First-principles data

Formula & Functional & Remark & Result \\
\hline
one gallium atom incorporated on the silicon sublattice of Ti$_5$Si$_3$ at 5.1 Å below the Si/Ti-terminated (0001) face & r²SCAN+rVV10 on rescaled rev-vdW-DF2 geometries & the same calculation in rev-vdW-DF2 missed its lab check on pure metals; the slab may have a lower magnetic state & formation energy of substitutional Ga at the Si site relative to GaH$_3$(g) − 3/2 H$_2$(g) and Si(s) -0.75 eV \\
the reaction SiH3CH3* → CH3* + SiH3* on Ni/Si-terminated NiSi(010) (axes b < a < c) & harmonic transition-state theory on optB88-vdW//rev-vdW-DF2 & the same calculation in rev-vdW-DF2 missed its lab check on barriers; a pose with a barely broken bond is lower & log10 of the backward rate constant in site⁻¹ s⁻¹ at 300 °C and unit coverages -0.7 \\